DFT results

With r2SCAN meta-GGA, we obtain for the (121) facet of Zr$_{3}$Mn$_{4}$Ge$_{4}$ (Immm) (remark: on (121), with the saddle 0.29 eV below the gas) a ΔE‡_diss from NH$_{3}$(g) (r²SCAN) of 0.00 eV.

Calculations on the (011) facet of Y$_{2}$HfCu$_{4}$Ge$_{4}$ (Immm) with r2SCAN meta-GGA (remark: on (011), with the saddle 0.01 eV below the gas) yield a ΔE‡_diss from NH$_{3}$(g) (r²SCAN) of 0.00 eV.